Task: estimate the r²SCAN result for CaMg2SbN (P4/mmm) (at 600 kelvin).
Answer: κL along a 2.9 W m⁻¹ K⁻¹, κph ∥ b 2.9 W m⁻¹ K⁻¹ and κL,c 2.0 W m⁻¹ K⁻¹

Task: estimate the r²SCAN result for D019 WIr3.
Answer: average on-site harmonic force constant for tungsten 272 N/m and average on-site harmonic force constant for iridium 279 N/m